Computed values

formula  space group  case  functional  result
AgZn2InSe4  I-42m  temperature: 300, mass of: Ag, mass: 63.5  Boltzmann equation in r2SCAN, with Ag's mass set to 63.5  share of the lattice thermal conductivity that is tunnelling between modes at 300 K by the Boltzmann equation in r2SCAN, with one element's mass changed 3.99 %; share of the heat-carrying phonons' scattering that is by four-phonon collisions at 300 K by the Boltzmann equation in r2SCAN, with one element's mass changed 24.1 %; free path beyond which half of the heat is carried at 300 K by the Boltzmann equation in r2SCAN, with one element's mass changed 60.2 nm; lattice thermal conductivity along a at 300 K by the Boltzmann equation in r2SCAN, with one element's mass changed 3.52 W/(m K); lattice thermal conductivity along b at 300 K by the Boltzmann equation in r2SCAN, with one element's mass changed 3.52 W/(m K); lattice thermal conductivity along c at 300 K by the Boltzmann equation in r2SCAN, with one element's mass changed 3.23 W/(m K)
PbBi2Te4  R-3m, no. 166  -  r2SCAN+rVV10  lattice thermal conductivity in its best direction at 300 K by the Boltzmann equation in r2SCAN 1.54 W/(m K)